Computed values

We ran PET-OMat-S (machine-learned potential) on a (100) slab of Ag3Au2Zn6 [C2/m] (12.5 Å film) and found that its surface energy is 0.63 J/m2.
We ran PBEsol on the Te(P) defect (site 2 of 3) in In6N2P3Sb [Pm] (1 in 6) and found that its energy of substitution is 0.29 eV.
When C substituting for N in Li2UN2 [P-3m1] (1 in 18) is calculated with MS-PBEl (remark: doubtful: it includes the strain energy of another functional's geometry), the energy of substitution is 1.87 eV.
When the (110) surface of HfTi3C2N2 [P4mm] (6.5 Å film) is calculated with HISS (remark: doubtful: it includes the strain energy of another functional's geometry), the surface energy is 1.51 J/m2.
We ran r²SCAN on a (110) slab of O4WZr [I4_1/amd] (3.5 Å film) and found that its mean nearest-neighbour distance is 2.000 Å, its film thickness measured between the outermost atomic centers is 2.123 Å and its minimum nearest-neighbour distance is 1.987 Å.
We ran r²SCAN+rVV10 on a neutral Y vacancy in Y2Sc2GaN5 [R-3m] (30-atom cell, from the pure elements) and found that its formation enthalpy is 9.27 eV.
We ran PBEsol+DMFT on La5NbO12Ta [C2] and found that its max. long-lived d moment (PM state) is 0.525 Bohr magnetons and its largest instantaneous d-electron local moment is 1.457 Bohr magnetons.
We ran PBEsol on a (001)-oriented film of Ag4Cu5 (about 12 Å thick ({531} on the underlying cubic axes)) and found that its work function is 4.25 eV.
When Sc3GeTe2 [C2/c] is calculated with SOGGA (remark: doubtful: it includes the strain energy of another functional's geometry), the formation energy is -1.11 eV per atom.
We ran HSE06 on a (100) slab of Li2MnO6Te [C2] (7.1 Å film) and found that its total magnetic moment per atom is 0.30 μB per atom.
We ran SG4 on In6Pd5 [C2/m] and found that its D(E) averaged from about 0.4 eV below to about 0.4 eV above EF is 0.355 states/eV per atom.
We ran PBEsol on TaZn3 [P-6m2] and found that its D(E) averaged from about 0.4 eV below to about 0.4 eV above EF is 0.514 states/eV per atom.
When the Ge(Si) defect in gamma-O7Si2Y2 (1 in 8) is calculated with HSE06, the energy of substitution is 3.77 eV.
When an isolated sheet of CdI2 [R-3m] (2 layers) is calculated with LDA, the ionization potential (IP) is 6.34 eV.
When a neutral Sn interstitial in Pb4SnSe4Te [Cm] (30-atom cell) is calculated with r²SCAN, the maximum host-atom displacement is 1.060 Å.
When Ge3RuSr [P6_3/mmc] is calculated with HSE06, the D(E) averaged from about 0.4 eV below to about 0.4 eV above EF is 0.245 states/eV per atom.
We ran PBEsol+SOC on the Fe(Hf) defect in tetragonal HfO2 (6.25% Fe) (remark: doubtful: the run may have ended in a false, metastable or unconverged electronic or spin state) and found that its total spin moment per cell is 0.287 Bohr magnetons, its maximum local spin moment is 0.251 Bohr magnetons and its maximum absolute site-resolved orbital moment m_orb is 0.108 Bohr magnetons.
When the neutral Sc(i) defect in GeSc5Se5 [P-1] (33-atom cell) is calculated with r²SCAN, the maximum host-atom displacement is 0.064 Å.
When MoSiV2 [P4_2/mmc] is calculated with r²SCAN, the second-order elastic constant C33 is 429.5 GPa, the second-order elastic constant C44 is 113.2 GPa, the Poisson's ratio (Voigt–Reuss–Hill average) is 0.264, the longitudinal wave velocity of the polycrystalline aggregate is 7.543 km s⁻¹, the vt (polycrystal) is 4.273 km s⁻¹ and the θD^el is 595.4 K.
We ran r²SCAN on N4Ti3V3Zr2 [Pm] and found that its D(E) averaged from about 0.4 eV below to about 0.4 eV above EF is 0.593 states/eV per atom.
We ran PET-OMat-S (machine-learned potential) on the neutral Cu(i) defect in MgS3Te2Zn4 [Cm] (30-atom cell, from the pure elements) and found that its formation enthalpy is 1.16 eV.
When the neutral v(Ge) defect in GeHf [Fm-3m] (32-atom cell, Ge-rich) is calculated with MACE-MPA-0 (machine-learned potential), the formation enthalpy is 2.14 eV.
When a (110) slab of AgNiSc2 [P4/mmm] (6.7 Å film) is calculated with PET-OMat-S (machine-learned potential), the surface energy is 1.07 J/m2.
We ran r²SCAN on Ga substituting for Si in PtPdSi [P4/nmm] (1 in 8) and found that its lattice parameter along the a axis is 3.807 Å, its c lattice constant is 6.254 Å, its mean dopant–neighbour distance over the 9 closest atoms is 2.658 Å and its volumetric strain based on volume per atom is 0.390 %.